Compound & Space group & Method & Remark & Energy of mixing from GaAs and GaP in the P63mc structure [meV/atom] \\
\hline
monoclinic As1 Ga4 P3 & No. 8 & HSE & doubtful: it includes the strain energy of another functional's geometry & 6.743 \\
monoclinic As1 Ga2 P1 & No. 8 & HSE12 & doubtful: it includes the strain energy of another functional's geometry & 8.117 \\